DFT results

crystal, space group, system, functional, remark, result
gaseous InMe2(NiPr2), -, name: (diisopropylamido)dimethylindium, B2GP-PLYP-D3(BJ)//ωB97X-D3(BJ), not checked against measurements, vertical IP 7.23 eV; adiabatic ionization energy (AIE) 6.61 eV; adiabatic electron affinity EA_ad 0.25 eV; vertical detachment energy of the anion 0.97 eV
α-quartz SiO2, P3221, "magnesium–carbon complex (Mg_Si–C_Si), charge -2, C1 symmetry, local vibrational mode: the 2nd highest of 4, mostly of atoms other than the defect's C, in a phonon gap", r²SCAN, -, fractional contribution of a nearby silicon atom to the kinetic energy of the mode (3rd highest of 3 such contributions) 0.04; fraction of the mode's kinetic energy on one O atom 1.27 Å from the defect C atom 0.02
decomposition of surface-bound CH2C(CH2)N to surface-bound CH2CN and CH2 on silicon-terminated NiSi2(111), -, -, r2SCAN+rVV10//rev-vdW-DF2, not checked against measurements, reaction energy at infinite separation of the adsorbed species 1.29 eV
baddeleyite-type HfO2, -, "beryllium-on-hafnium substitution (Be_Hf), charge -2, atom: O with 3 Hf at 2.07 to 2.13 Å, 2.3 Å from the defect", r2SCAN ΔSCF, such values missed their lab check, "O 1s BE shift referenced to the same crystallographic site in the pristine host -1.16 eV; O 1s core-level binding energy shift relative to the average over O sites in the perfect crystal -0.91 eV; O 1s BE shift due to initial-state effects, relative to the same lattice site in the pristine bulk -1.11 eV; final-state term of the O 1s CLS (referenced to the equivalent site in the defect-free bulk) -0.05 eV"